crystal, space group, system, method, remark, result
Na₃Pb₂, "C2/m, no. 12", strained +4.5% in shear between [001] and [010], PET-OMat-S (machine-learned potential), -, energy relative to the unstrained cell 1.534 meV/atom; shear stress 0.362 GPa
ScAlO₃, "R32, no. 155", (112̄0) plane strained biaxially by -0.75%, PBEsol, -, "energy relative to the unstrained cell 1.416 meV/atom; mean in-plane stress, positive in tension -2.845 GPa"
thortveitite-type In₂Si₂O₇, -, (100) plane strained biaxially by +1.5%, PBE, -, "energy relative to the unstrained cell 3.637 meV/atom; mean in-plane stress, positive in tension 3.345 GPa"
ordered MoSSe₀.₇₅Te₀.₂₅, "P3m1, no. 156", (0001) plane strained biaxially by +2.25%, PET-OMAD-S+D3(BJ) (machine-learned potential), -, "energy relative to the unstrained cell 13.81 meV/atom; mean in-plane stress, positive in tension 5.260 GPa"
ordered Ta₀.₅Nb₀.₅P, "Imm2, no. 44", (001) plane strained biaxially by +1.6%, SevenNet-l3i5 (machine-learned potential), -, "energy relative to the unstrained cell 9.339 meV/atom; mean in-plane stress, positive in tension 5.779 GPa"
SnTe₂, "Fd3̄m, no. 227", (001) plane strained biaxially by +1.5%, PBE+D3(BJ), doubtful, energy relative to the unstrained cell 1.056 meV/atom
ordered PbSn₂S₁.₅Se₁.₅, "P2/m, no. 10", (001) plane strained biaxially by -1.6%, MACE-MPA-0 (machine-learned potential), -, "energy relative to the unstrained cell 2.350 meV/atom; mean in-plane stress, positive in tension -0.862 GPa"
ordered Zn₂Sn₀.₅Si₀.₅O₄, "F4̄3m, no. 216", strained +3.6% in shear between [110] and [001], PET-OMat-S (machine-learned potential), -, energy relative to the unstrained cell 2.967 meV/atom; shear stress 2.368 GPa
WSSe, -, "sheet, +1% biaxial strain in its plane", r2SCAN+SOC, -, "energy relative to the unstrained cell 3.098 meV/atom; mean in-plane stress, positive in tension 1.662 N/m"
chalcopyrite CuInSe₂, -, "(001)-plane biaxial strain: +1%, cell clamped out of plane", PET-OMat-S+D3(BJ) (machine-learned potential), -, "energy relative to the unstrained cell 1.894 meV/atom; mean in-plane stress, positive in tension 1.215 GPa"
ordered Ba₀.₅Sr₀.₅TiO₃, "I4mm, no. 107", strained +1.8% in shear between [100] and [001], rigid-ion Morse (force field), doubtful, energy relative to the unstrained cell 1.618 meV/atom; shear stress 2.310 GPa
B20 CoSi, -, "(001)-plane biaxial strain: +1%, cell clamped out of plane", LDA, -, "energy relative to the unstrained cell 3.547 meV/atom; mean in-plane stress, positive in tension 5.429 GPa"
RuWO₅, "Amm2, no. 38", (100) plane strained biaxially by +0.75%, LDA, doubtful: it includes the strain energy of another functional's geometry, energy relative to the unstrained cell 5.821 meV/atom
ZrO₂, "P4₂/nmc, no. 137", (001) plane strained biaxially by +1.5%, PET-MAD-S 1.6 (machine-learned potential), -, "energy relative to the unstrained cell 8.629 meV/atom; mean in-plane stress, positive in tension 7.985 GPa"
hexagonal BN, -, "uniaxial strain ∥ [112̄0]: -3%, transverse dimensions constant", GFN1-xTB (tight binding), -, "energy relative to the unstrained cell 23.04 meV/atom; uniaxial stress, positive in tension -27.54 GPa"
Na2BaNBr, P4/mmm, +2% biaxial strain in the (110) plane, MACE-MPA-0 (machine-learned potential), -, "energy relative to the unstrained cell 4.150 meV/atom; mean in-plane stress, positive in tension 1.216 GPa"
GeSiO4, Cmmm, "+3% biaxial strain in the (001) plane, other dimensions held", PET-OMAD-S+D3(BJ) (machine-learned potential), -, "energy relative to the unstrained cell 23.95 meV/atom; mean in-plane stress, positive in tension 13.54 GPa"
BeS₂, "Cccm, no. 66", "(001)-plane biaxial strain: +4.5%, cell clamped out of plane", PET-OMat-S (machine-learned potential), -, "energy relative to the unstrained cell 30.28 meV/atom; mean in-plane stress, positive in tension 4.709 GPa"
GaAl2PAs2, P3m1, -0.5% uniaxial strain along [0001], GFN1-xTB (tight binding), -, "energy relative to the unstrained cell 0.172 meV/atom; uniaxial stress, positive in tension -0.517 GPa"
ordered In₀.₅Al₀.₅N, "P3m1, no. 156", "(0001)-plane biaxial strain: +1.6%, cell clamped out of plane", WC, -, "energy relative to the unstrained cell 7.342 meV/atom; mean in-plane stress, positive in tension 5.357 GPa"
TaW3Ag, Cm, +2% uniaxial strain along [001], PET-OMAD-S (machine-learned potential), -, "energy relative to the unstrained cell 5.639 meV/atom; uniaxial stress, positive in tension 5.488 GPa"
WMo5, P4/mmm, "-2.4% uniaxial strain along [001], other dimensions held", MACE-MPA-0 (machine-learned potential), -, "energy relative to the unstrained cell 16.01 meV/atom; uniaxial stress, positive in tension -13.83 GPa"
Zn3S2Se, Cc, "-2.4% uniaxial strain along [100], other dimensions held", Stillinger-Weber (force field), -, "energy relative to the unstrained cell 5.204 meV/atom; uniaxial stress, positive in tension -3.306 GPa"
Li₅VP₂O₉, "I4/mcm, no. 140", "(100)-plane biaxial strain: +1%, cell clamped out of plane", MACE-MPA-0 (machine-learned potential), -, "energy relative to the unstrained cell 1.132 meV/atom; mean in-plane stress, positive in tension 1.719 GPa"
Sc2AlN3, I4/mmm, "+2.4% biaxial strain in the (110) plane, other dimensions held", PBE, -, "energy relative to the unstrained cell 16.91 meV/atom; mean in-plane stress, positive in tension 10.13 GPa"
Bi₂Te₂Se, "R3̄m, no. 166", (0001) plane strained biaxially by -3%, PET-OMat-S+D3(BJ) (machine-learned potential), -, "energy relative to the unstrained cell 9.052 meV/atom; mean in-plane stress, positive in tension -1.550 GPa"
MgSnZn₂O₄, "P4̄2m, no. 111", [001] axis strained uniaxially by +1.6%, MACE-MPA-0+D3(BJ) (machine-learned potential), -, "energy relative to the unstrained cell 0.440 meV/atom; uniaxial stress, positive in tension 0.658 GPa"
WMo, Pmm2, -2.4% uniaxial strain along [010], EAM (force field), -, "energy relative to the unstrained cell 10.28 meV/atom; uniaxial stress, positive in tension -8.583 GPa"
siderite (FeCO₃), "R3̄c, no. 167", [11̄00] axis strained uniaxially by +3%, PET-OMat-S (machine-learned potential), -, "energy relative to the unstrained cell 4.036 meV/atom; uniaxial stress, positive in tension 4.034 GPa"
Zr3Si3N8, R-3m, +0.5% uniaxial strain along [11-20], PBEsol, -, "energy relative to the unstrained cell 0.171 meV/atom; uniaxial stress, positive in tension 1.053 GPa"
ordered SnSe₁.₂₅S₀.₇₅, "Cm, no. 8", (010) plane strained biaxially by +2%, PET-MAD-S 1.6 (machine-learned potential), -, "energy relative to the unstrained cell 5.121 meV/atom; mean in-plane stress, positive in tension 1.578 GPa"
Ga2TeSe, Fmmm, +0.5% biaxial strain in the (001) plane, PBE, -, "energy relative to the unstrained cell 0.191 meV/atom; mean in-plane stress, positive in tension 0.332 GPa"